Simulation summary

## gas-phase dissociative ionization e⁻ + CF3COMe → CF3C(O)CH2⁺ (rearranged) + H + 2 e⁻, parent molecule: 1,1,1-trifluoroacetone
ωB97M-V//ωB97X-D3(BJ) results
thermochemical onset at 0 K: 13.66 eV

## amorphous InGaZnO4 quenched at 270 K/ps, O atom (bonded to 3 Ga; 2.60 Å from the defect) at interstitial H (charge -1; as a hydroxyl; nearest metals Ga at 2.5 Å, Ga at 2.6 Å, Zn at 2.6 Å, Ga at 2.8 Å and Zn at 2.9 Å)
LAK on r2SCAN geometries results
remark: such values missed their lab check; a learned potential made the glass; it may ionize in a larger cell; metals trap two of the electrons, and in HSE06 such forms are almost never as stable as charge +1
¹⁷O quadrupolar coupling constant C_Q: 4.36 MHz

## amorphous SiO2 with 4.1 OH per nm², reaction OH* + iPrOH → OiPr* + H2O (iPrOH = isopropanol), 1.45 nm² cell, gas at 10 Pa
transition-state theory on optB88-vdW//r2SCAN+rVV10 results
remark: r2SCAN+rVV10 missed its lab check on sticking probabilities; one patch of a glass that a learned potential made; the slab has a lower form
log10(r_net / s⁻¹) per site at 150 °C, competing reactions neglected: -5.2
log10(r_net / s⁻¹) per site at 250 °C, competing reactions neglected: -3.9
log10(r_net / s⁻¹) per site at 350 °C, competing reactions neglected: -3.5
log10(r_net / s⁻¹) per site at 450 °C, competing reactions neglected: -3.2

## clean In2O3(111) slab with the bixbyite structure, reaction In* + Htfac(g) → In(tfac)* + H* (on O) (tfac = trifluoroacetylacetonate) at a top In atom (originally bonded to 5 O), A = 1.78 nm² per surface cell
rev-vdW-DF2//r2SCAN+rVV10 results
remark: not checked against measurements; a state may be metastable
reaction energy of ligand uptake: -1.60 eV

## rutile SnO2 (P42/mnm), Si on Sn's site, charge +1, spin 1/2, about C2v symmetry, nucleus: Sn with 6 O at 2.06 to 2.09 Å, 4.87 Å from the atom with the most spin, mean of 4 alike
HSE06 results
remark: the isotropic part lacks core polarization
smallest-magnitude ¹¹⁹Sn A-tensor principal component: 9.05 MHz
intermediate-magnitude principal value of the ¹¹⁹Sn hyperfine tensor: 10.7 MHz
largest-magnitude principal value of the ¹¹⁹Sn hyperfine tensor: 10.8 MHz

## hydroxylated monoclinic HfO2(-111), with 2.3 terminal OH and 2.3 bridging OH per nm², Hf atom (bonded to 3 N and 5 C) of intact adsorbed HfCp(NMe2)3, coverage 0.76 per nm²
r2SCAN ΔSCF on r2SCAN+rVV10 geometries results
remark: its lab check passed, but had no case like this; its calibration, in a metal, may not carry over; less sure for a transition metal in a compound
binding energy Eb of the hafnium 4f7/2 level with respect to the vacuum level of the surface without adsorbates (calibrated to one measured line): 21.22 eV

## MoO(acac) adsorbed on the Mo(110) surface, acac: acetylacetonate
optB88-vdW//rev-vdW-DF2 results
remark: the same calculation in rev-vdW-DF2 missed its lab check
formation energy w.r.t. Mo(s) + CH4(g) + H2O(g) + H2(g): 1.17 eV

## the gas-phase dissociation Rh(NMe2) → Rh + NMe2
r2SCAN-D4//ωB97X-D3(BJ) results
remark: not checked against measurements; a ground state's spin is unsure; an atom's spin-orbit lowering may be too small
ΔE_diss(0 K): 2.25 eV

## bare W(110), reaction Hf(NEtMe)4 → Hf(NEtMe)3* + NEtMe* (Hf(NEtMe)4 = tetrakis(ethylmethylamido)hafnium), 1.13 nm² cell
RPBE//r2SCAN+rVV10 results
remark: not checked against measurements
energy of the adsorbed products relative to the separated reactants, with surface annealing: 0.39 eV

## β-Ga2O3, nitrogen–carbon complex (N_O–C_O), charge +3, at a 3-fold site of O, C1 symmetry, local vibrational mode: the 2nd highest of 2, mainly a stretch of O-C
r²SCAN results
remark: its lab check passed, but had no case like this; the structure may be metastable in r2SCAN
Δω_harm (¹⁴N → ¹⁵N at the defect N): -1.1 cm-1
¹²C→¹³C isotope shift of the harmonic frequency for the defect's C atom: -26.2 cm-1
harmonic isotopic shift on replacing ¹⁶O with ¹⁸O at a site 1.37 Å from the defect's C: -16.0 cm-1

## Me2AlCl adsorbed on the Si(100)-(2×1) surface with each dimer atom capped by one Br, non-dissociative adsorption, θ = 0.85 nm⁻²
ωB97M-V//r2SCAN+rVV10 results
remark: not checked against measurements; counts from the monomer, though the vapour can be largely dimers; at best metastable, as a reacted form is lower in r2SCAN+rVV10
adsorption energy, negative when adsorption is favourable: -0.49 eV

## HfO2 (monoclinic, (001) orientation) on SiO2 (amorphous), mean line of the regular Si atoms inside the amorphous SiO2 in a stack
r2SCAN ΔSCF on HSE06 geometries results
remark: one small model of the interface
core-level Si 2p binding energy (from the valence band maximum of monoclinic HfO2, calibrated to one measured line): 100.96 eV